According to DFT-LDA, Se substituting for Ga in zinc-blende GaP (F-43m, cubic) (with 3.7% selenium) (remark: doubtful) has a total spin moment m_s of the cell of 0.006 μ_B and a largest atomic spin magnetic moment of 0.001 μ_B.

According to r2SCAN meta-GGA, a neutral vacancy on the Al sublattice (site 2 of 7) in Al₇P₆As (R3m, rhombohedral) (periodic cell with 56 atoms) (remark: doubtful: the moment doesn't fit the electron count, so bands are partly filled on this k-mesh) has a total spin moment m_s of the cell of 1.444 μ_B and a largest atomic spin magnetic moment of 0.239 μ_B.

According to r2SCAN meta-GGA, a neutral In vacancy (site 3 of 6) in In6AlAs2Sb5 (Cm) (42-atom cell) (remark: doubtful) has a total spin moment m_s of the cell of 0.496 μ_B and a largest atomic spin magnetic moment of 0.057 μ_B.

According to r2SCAN+rVV10, Mg substituting for Cr in β-CrAsO₄ (1/8 substitution) has a total spin moment m_s of the cell of 20 μ_B and a largest atomic spin magnetic moment of 2.511 μ_B.

According to GGA-PBEsol, Ga substituting for Mg in wolframite-type MoMgO₄ (1/4 substitution) (remark: doubtful: the moment doesn't fit the electron count, so bands are partly filled on this k-mesh) has a total spin moment m_s of the cell of 0.703 μ_B and a largest atomic spin magnetic moment of 0.219 μ_B.

At the r2SCAN meta-GGA level, Cd substituting for Mn in SnRhMnTi (F-43m, cubic) (1/8 substitution) (remark: doubtful: the moment doesn't fit the electron count, so bands are partly filled on this k-mesh) shows a total spin moment m_s of the cell of 19.15 μ_B and a largest atomic spin magnetic moment of 3.473 μ_B.

At the TASK level, a Ni substitutional in lonsdaleite Ge (1/48 substitution) (remark: doubtful) shows a total spin moment m_s of the cell of 0.250 μ_B and a largest atomic spin magnetic moment of 0.134 μ_B.

According to GGA-PBEsol, Ag substituting for Ca in WCa₂O₅ (C2, monoclinic) (1/8 substitution) (remark: doubtful: the cell isn't fully relaxed) has a total spin moment m_s of the cell of 1 μ_B and a largest atomic spin magnetic moment of 0.391 μ_B.

According to HSE06 hybrid DFT, Si substituting for N (site 2 of 5) in Ga₂In₃N₅ (Cm, monoclinic) (1/15 substitution) (remark: doubtful: a hybrid seldom loses a moment, so this one has probably kept a false state from its start) has a total spin moment m_s of the cell of 0.001 μ_B and a largest atomic spin magnetic moment of 0.000 μ_B.

At the r2SCAN+rVV10 level, Ag substituting for Si (site 2 of 5) in 15R-SiC (R3m) (1 in 20) shows a total spin moment m_s of the cell of 1 μ_B and a largest atomic spin magnetic moment of 0.171 μ_B.

According to GGA-PBEsol, a neutral Cl vacancy in RbBrCl2 (R-3m) (48-atom cell) has a total spin moment m_s of the cell of 1 μ_B and a largest atomic spin magnetic moment of 0.457 μ_B.

At the GGA-PBEsol level, Pt substituting for Ag in CuAgAsO₄ (I-4, tetragonal) (1/4 substitution) (remark: doubtful: the moment doesn't fit the electron count, so bands are partly filled on this k-mesh) shows a total spin moment m_s of the cell of 1.452 μ_B and a largest atomic spin magnetic moment of 0.332 μ_B.

At the HSE12s level, a neutral In vacancy in GdCu4In (F-43m) (24-atom cell) (remark: doubtful: the k-mesh, or the interpolation on it, may be too coarse) shows a total spin moment m_s of the cell of 29 μ_B.

According to r2SCAN meta-GGA, Nb substituting for Sb in rhombohedral Sb2Te3 (R-3m) (1 in 14) has a total spin moment m_s of the cell of 2 μ_B and a largest atomic spin magnetic moment of 1.540 μ_B.

At the optB86b-vdW level, a neutral Mo-on-Te antisite in Mo₂S₃Te (Pmc2₁, orthorhombic) (periodic cell with 24 atoms) shows a total spin moment m_s of the cell of 2.001 μ_B and a largest atomic spin magnetic moment of 1.769 μ_B.

At the GGA-PBEsol level, In substituting for Pb in a sheet of ZnPbSeTe (1/9 substitution) (remark: doubtful) shows a total spin moment m_s of the cell of 0.500 μ_B and a largest atomic spin magnetic moment of 0.056 μ_B.